DFT results

Formula; Symmetry; System; Method; Bulk modulus [GPa]
LuTlSe2; R-3m; -; DFT (PBEsol); 47
PbHOBr; P6₃mc; -; r2SCAN meta-GGA; 41
Hf₃Ga₂; P4/mbm; same cell size and shape as Hf₃Si₂; DFT (PBEsol); 167
WIr2Co; Amm2; -; MACE-MPA-0 (machine-learned potential); 360